First-principles data

Task: estimate the BEEF-vdW result for a neutral V(Se) center (next to 3 Cu and 1 In) in monoclinic Cu2InSe2S (Cc, monoclinic) (36-atom supercell, referenced to the pure elements) (remark: doubtful: it includes the strain energy of another functional's geometry).
Answer: defect formation energy 1.8 eV

Q: What does DFT (PBEsol) give for a neutral V(Zr) center in tetragonal ZrMnPt2 (I4/mmm, tetragonal) (32-atom supercell, referenced to the pure elements)?
A: The defect formation energy is 3.7 eV.